Simulation summary

r2SCAN with HSE06 band edges run on crystalline WAlC2 deposited on a-ZrO2 (remark: a learned potential made the glass; doubtful) finished: barrier height Φ_Bp = 3.733 eV